First-principles data

According to r²SCAN, triclinic PtCu$_7$Zn$_4$ (space group P-1, #2) has an avg. Bader vol. (Pt) of 18.2 Å³, an avg. Bader vol. (Cu) of 11.9 Å³ and an avg. Bader vol. (Zn) of 12.1 Å³.
At the r²SCAN level, orthorhombic Sr$_2$Ag$_3$Zn (space group Fmmm, #69) shows an avg. Bader vol. (Sr) of 20.8 Å³, an avg. Bader vol. (Ag) of 30.6 Å³ and an avg. Bader vol. (Zn) of 24.8 Å³.
At the r²SCAN level, Y3(SeO3)4F (space group P63) shows an avg. Bader vol. (Y) of 12.2 Å³, an avg. Bader vol. (Se) of 17.6 Å³, an avg. Bader vol. (O) of 15.3 Å³ and an avg. Bader vol. (F) of 12.8 Å³.
According to r²SCAN+rVV10, AuSbTe2 (space group R-3m) has an avg. Bader vol. (Au) of 23.5 Å³, an avg. Bader vol. (Sb) of 26.3 Å³ and an avg. Bader vol. (Te) of 28.8 Å³.